{"formula": "V2Ru3Zn", "sg": "P4/mmm", "case": "point defect Cu_{Ru} (next to 6 Ru and 8 V), 1 of 12 replaced", "xc": "r²SCAN", "energy of substitution [eV]": 0.72}